First-principles data

## orthorhombic RbMgAuS₂ in Cmme
r2SCAN + spin-orbit coupling results
valence spin splitting: 0.00 meV
valence spin splitting coefficient α: 0.00 eV Å
conduction spin splitting: 0.00 meV
conduction spin splitting coefficient α: 0.00 eV Å

## orthorhombic SrAg₂SnS₄ in I222
r2SCAN + spin-orbit coupling results
valence spin splitting: 0.00 meV
conduction spin splitting: 0.00 meV

## triclinic C₁₂H₁₄ClNO₂S in P-1
r2SCAN + spin-orbit coupling results
valence spin splitting: 0.00 meV
valence spin splitting coefficient α: 0.00 eV Å
conduction spin splitting: 0.00 meV
conduction spin splitting coefficient α: 0.00 eV Å

## RbCdInP2 in C2/m
r2SCAN + spin-orbit coupling results
valence spin splitting: 0.00 meV
valence spin splitting coefficient α: 0.00 eV Å
conduction spin splitting: 0.00 meV
conduction spin splitting coefficient α: 0.00 eV Å

## orthorhombic FrLi₂Bi in Pmmn
r2SCAN + spin-orbit coupling results
valence spin splitting: 0.00 meV
valence spin splitting coefficient α: 0.00 eV Å
conduction spin splitting: 0.00 meV
conduction spin splitting coefficient α: 0.00 eV Å

## Cs2Rb3AtO6 in C2/m
r2SCAN + spin-orbit coupling results
valence spin splitting: 0.00 meV
valence spin splitting coefficient α: 0.00 eV Å
conduction spin splitting: 0.00 meV
conduction spin splitting coefficient α: 0.00 eV Å

## tetragonal ordered Hg₀.₅Zn₀.₅Cl in I4/mcm
r2SCAN + spin-orbit coupling results
valence spin splitting: 0.00 meV
valence spin splitting coefficient α: 0.00 eV Å
conduction spin splitting: 0.00 meV
conduction spin splitting coefficient α: 0.00 eV Å

## orthorhombic ZnSnSbP in I2₁2₁2₁
r2SCAN + spin-orbit coupling results
valence spin splitting: 14 meV
valence spin splitting coefficient α: 1.7 eV Å
conduction spin splitting: 13 meV
conduction spin splitting coefficient α: 1.6 eV Å